First-principles data

Compound & Symmetry & System & Method & Remark & Result & experiment \\
\hline
triclinic ordered AgCd$_{0.5}$Zn$_{1.5}$GaS$_4$ & #1 & - & the study of doping limits (r2SCAN, against HSE06's band edges) & - & n-type doping limit below the conduction-band bottom 0.73 eV; p-type doping limit above the valence-band top 0.68 eV; lower doping limit 0.68 eV & - \\
rhombohedral Nb3 S6 Tl2 & #155 & - & DFT-r2SCAN & - & density 6.05 g/cm³; energy above competing phases -4 meV/atom; cohesive energy 4.90 eV/atom; states at Fermi level 0.27 per eV per atom & - \\
alpha-AgGaO2 & R-3m & (01-12) surface & r2SCAN+rVV10 & - & ionization potential 5.50 eV & - \\
monoclinic C3 Ga1 N1 Si3 & #6 & - & the study of doping limits (r2SCAN, against HSE06's band edges) & - & n-type doping limit below the conduction-band bottom 0.86 eV; p-type doping limit above the valence-band top 1.59 eV; higher doping limit 1.59 eV & - \\
UPt3 & P63/mmc & - & the Hubbard-I limit (on PBEsol, with multiplets scaled as the lanthanides' are) & - & f ion's valence in the Hubbard-I limit 4; energy to bring an electron from the filled bands into the f shell, in the Hubbard-I limit 1.1 eV & - \\
AgCuAl2Te4 & I-4 & - & an optimally tuned hybrid (PBE-based) & - & tuned share of exact exchange at short range 34.0 %; spread of the Wannier function that it's tuned on 3.25 Å² & - \\
hexagonal Dy2 N1 Tl1 & #194 & - & DFT-r2SCAN & 4f levels left out & theoretical band gap 0.00 eV & - \\
calcite-type indium(III) borate & - & - & r2SCAN+rVV10 & - & electrons' distance to the next band at their edge 3.54 eV; holes' least distance to the next band, among the states near their edge 0.20 eV; hole mass in the lightest direction 1.36 mₑ; hole mass in the heaviest direction 3.93 mₑ; distance from the holes' edge to the other spin's 0.00 eV; holes' distance to the next band at their edge 0.56 eV & - \\
tetragonal ordered Zr$_{0.5}$Ti$_{0.5}$As & #123 & - & DFT-r2SCAN & - & formation energy -1.09 eV/atom & - \\
PbBi2O6 & P42/mnm & (110) surface & DFT-r2SCAN & - & work function 5.94 eV & - \\
Mg8Hg4Zn4SeS15 & Cm & (311) surface & DFT-r2SCAN & - & surface energy 0.52 J/m2 & - \\
monticellite (calcium magnesium orthosilicate) & #62 & - & r2SCAN0 & - & theoretical least direct gap 7.75 eV; density 3.10 g/cm³; energy above competing phases -15 meV/atom & density 3.15 g/cm³ (monticellite, specific gravity of mineral) \\
hexagonal Cu1 Hf5 Sb3 & #193 & - & r2SCAN+rVV10 & - & magnetic moment 0.00 μB/atom & - \\
trigonal Cu3 La1 Se3 & #162 & - & DFT-r2SCAN & - & density 6.34 g/cm³; energy above competing phases 36 meV/atom; cohesive energy 4.23 eV/atom & - \\
monoclinic Cr1 Ga11 Nb18 & #5 & - & DFT-r2SCAN & - & largest atomic moment 2.32 μB; magnetisation 0.00 T; size of the spin polarisation at Fermi level 0.00 %; lead of parallel spins over the best other order -10 meV per magnetic atom & - \\
rhombohedral Mg8 Mn3 O11 & #166 & - & r2SCAN+U+rVV10 & - & bulk modulus 167 GPa & - \\